InGa₄NAs₄ (space group R3m, No. 160), neutral gallium vacancy (site 1 of 4), periodic cell with 40 atoms / SCAN+rVV10 (remark: doubtful: the moment doesn't fit the electron count, so bands are partly filled on this k-mesh) / net spin magnetic moment per cell: 0.778 μB / maximum site-projected spin moment: 0.157 μB
CrMnO₄ (space group Cmcm, No. 63), iron-on-chromium substitution, 1 of 6 replaced / r2SCAN (remark: not the ground state) / net spin magnetic moment per cell: 32 μB / maximum site-projected spin moment: 3.702 μB
NaSrCuF₆ (space group P312, No. 149), neutral strontium self-interstitial, periodic cell with 27 atoms / GAM / net spin magnetic moment per cell: 4 μB / maximum site-projected spin moment: 1.004 μB
scheelite-type BaWO₄ (space group I4₁/a, No. 88), sodium-on-barium substitution, 1 of 8 replaced / PBEsol / net spin magnetic moment per cell: 0.953 μB / maximum site-projected spin moment: 0.056 μB